First-principles data

| formula | symmetry | functional | remark | result |
|---|---|---|---|---|
| EuCuOSe | P4/nmm | r²SCAN | - | net magnetic moment μ 1.54 μB/atom |
| Sc<sub>3</sub>AlO | Cmmm | r²SCAN | - | density of states at the Fermi energy 0.49 per eV per atom |
| Mg<sub>3</sub>Rh<sub>3</sub>CuGa<sub>2</sub> | P-62m | r²SCAN | - | real part ε<sub>1</sub> of the complex permittivity for 633 nm light -2.7; imaginary part of the dielectric function at 633 nm 14 |
| Sr2ScNbO6 | C2/m | r²SCAN | - | size of the Sc NMR quadrupolar coupling C<sub>Q</sub> 2.91 MHz; highest pure quadrupole resonance frequency of scandium 0.593 MHz; electric field gradient V<sub>zz</sub> at Nb 1.15 ×10²¹ V/m²; asymmetry parameter η of the Nb EFG tensor 0.70; size of the Nb NMR quadrupolar coupling C<sub>Q</sub> 8.92 MHz; highest pure quadrupole resonance frequency of niobium 1.43 MHz |
| La<sub>2</sub>Ag<sub>2</sub>Ga<sub>3</sub> | C2/m | r²SCAN | - | single-crystal elastic constant C44 27.7 GPa; single-crystal elastic constant C55 23.4 GPa; single-crystal elastic constant C66 38.8 GPa; single-crystal elastic constant C15 5.5 GPa; single-crystal elastic constant C25 -8.0 GPa; single-crystal elastic constant C35 -19.2 GPa |
| C<sub>20</sub>H<sub>17</sub>F<sub>5</sub>N<sub>2</sub>O<sub>2</sub> | P1 | r2SCAN+rVV10 | - | single-crystal elastic constant C24 -3.4 GPa; single-crystal elastic constant C25 1.9 GPa; single-crystal elastic constant C26 0.0 GPa; single-crystal elastic constant C34 -0.4 GPa; single-crystal elastic constant C35 0.6 GPa; single-crystal elastic constant C36 -0.2 GPa |
| La<sub>2</sub>FeAl | Cm | r²SCAN | - | modulus of elasticity in shear 10.0 GPa; Young's modulus 26.9 GPa; Poisson ratio 0.34; density 5.36 g/cm^3; B 25.1 GPa; A<sub>U</sub> 9.5 |
| Li<sub>4</sub>MnGeO<sub>6</sub> | C2 | r2SCAN+U | - | energy above the hull (EAH) 1 meV per atom; density 4.18 g/cm^3 |
| YTaO<sub>2</sub>(TeO<sub>3</sub>)<sub>2</sub> | Cmce | r²SCAN | - | m<sub>e</sub>* (DOS) 2.3 m_e; N<sub>c</sub> at 300 K 8.6e+19 cm⁻³; energy separation to the next conduction band 0.00 eV; valence-band hole effective mass 2.0 m_e; m<sub>h</sub>* (DOS) 2.8 m_e; effective density of states for holes at T = 300 K 1.2e+20 cm⁻³ |
| C<sub>12</sub>H<sub>12</sub>MnN<sub>10</sub>O<sub>2</sub>S<sub>2</sub> | P2<sub>1</sub>/c | r2SCAN+rVV10 | - | average QTAIM charge of Mn 1.58 e; average QTAIM charge of C 0.71 e; average QTAIM charge of O -1.26 e; average QTAIM charge of N -1.15 e; average QTAIM charge of H 0.30 e; average QTAIM charge of S 0.16 e |
| ScNb<sub>5</sub>C<sub>6</sub> | C2/m | r²SCAN | metallic, and in good metals electrons carry most of the heat | K/μ 1.37; longitudinal wave velocity 8.97 km/s; shear sound velocity 5.45 km/s; mean sound velocity v<sub>m</sub> 6.02 km/s; Debye temperature T<sub>D</sub> 797 K; κ<sub>min</sub> 2.2 W/mK |
| Na<sub>2</sub>H<sub>2</sub>P<sub>2</sub>O<sub>7</sub> | Fddd | r²SCAN | - | m<sub>e</sub>* (DOS) 0.54 m_e; N<sub>c</sub> at 300 K 1e+19 cm⁻³; energy separation to the next conduction band 0.63 eV; valence-band hole effective mass 21 m_e; m<sub>h</sub>* (DOS) 14 m_e; effective density of states for holes at T = 300 K 1.4e+21 cm⁻³ |
| CaS<sub>2</sub> | I4/mcm | r²SCAN | - | single-crystal elastic constant C11 106 GPa; single-crystal elastic constant C12 68.8 GPa; single-crystal elastic constant C13 22.2 GPa; single-crystal elastic constant C33 110 GPa; single-crystal elastic constant C44 32.0 GPa; single-crystal elastic constant C66 78.5 GPa |
| Na<sub>4</sub>Fe<sub>2</sub>O<sub>5</sub> | P2<sub>1</sub>/c | r2SCAN+U | - | valence-band separation E<sub>v1</sub> − E<sub>v2</sub> within the VBM spin channel 0.00 eV |
| Y<sub>8</sub>GeTe<sub>3</sub>S<sub>3</sub> | R-3m | r2SCAN+rVV10 | - | interband part of Im ε(ω) at a photon energy of 3 eV 6.1; interband part of Im ε(ω) at a photon energy of 5 eV 6.2 |
| Ca<sub>2</sub>Rh<sub>3</sub>Pt | R-3m | r²SCAN | - | formation energy -0.63 eV atom⁻¹ |